DFT results

## CrBaSeO₆ (space group C2), neutral Ba self-interstitial (Baᵢ), 27-atom supercell, referenced to the pure elements
r²SCAN results
formation energy: -2.4 eV

## HfYSb (space group P4/nmm), neutral Y on the Hf site (Y_Hf), 24-atom supercell, referenced to the pure elements
MS-B86bl results
remark: doubtful: it includes the strain energy of another functional's geometry
formation energy: 0.1 eV

## RbCuCl₃ (rubidium copper trichloride) (space group C2/c), neutral vacant Rb site (Vac_Rb), 40-atom supercell, referenced to the pure elements
HSE06 results
remark: doubtful: it includes the strain energy of another functional's geometry
formation energy: 5.6 eV

## PdHF₆ (space group C2/m), neutral vacant F site (Vac_F) (2-fold site), 32-atom supercell, referenced to the pure elements
rev-vdW-DF2 results
formation energy: 2.4 eV

## V₂O₅ (vanadia) (space group Cc), neutral interstitial He (Heᵢ), 28-atom supercell, V-rich conditions
r²SCAN+D3(BJ)-ATM results
formation energy: 0.0 eV

## HgCdSSe (space group Cm), neutral vacant S site (Vac_S) (site 4 of 4), 32-atom supercell, referenced to the pure elements
PBEsol results
formation energy: 1.9 eV

## Al₅GaAs₆ (space group Pmm2), neutral interstitial H (Hᵢ), 24-atom supercell, referenced to the pure elements
PBEsol results
formation energy: 1.6 eV

## ordered InAs₀.₂₅Sb₀.₇₅ (space group Pm), neutral vacant Sb site (Vac_Sb) (site 3 of 3), 32-atom supercell, referenced to the pure elements
PBEsol results
remark: doubtful
formation energy: 1.8 eV

## Ta3W2N5 (space group Amm2), neutral W vacancy (site 2 of 2), 50-atom cell, from the pure elements
r²SCAN+SOC results
remark: doubtful: it includes the strain energy of another functional's geometry
formation energy: -2.2 eV

## K2AuSb (space group Cmcm), neutral Sb vacancy, 32-atom cell, from the pure elements
HSE06 results
remark: doubtful: it includes the strain energy of another functional's geometry
formation energy: 3.0 eV

## ZnCdMg₂O₄ (space group Pm), neutral vacant Cd site (Vac_Cd) (site 2 of 2), 32-atom supercell, referenced to the pure elements
PBEsol results
formation energy: 5.0 eV

## PtWNb₆ (space group I4/mmm), neutral vacant Nb site (Vac_Nb) (14-fold site), 32-atom supercell, referenced to the pure elements
HSE06 results
remark: doubtful: it includes the strain energy of another functional's geometry
formation energy: 3.7 eV